Crystal, Symmetry, Case, Theory, Result
hexagonal gallium arsenide, "P6_3/mmc, hexagonal", -, LDA (VWN), D(EF) 0.444 states/eV per atom; average vF 8.043 10⁵ m/s
hexagonal Fe2Cu2InAl, "P-6m2, hexagonal", constrained to the Pt2Cu2InAl lattice, DFT (PBE), D(EF) 0.927 states/eV per atom; degree of spin polarisation around EF -69.12 %; largest single-site spin moment (m_max) 2.592 μB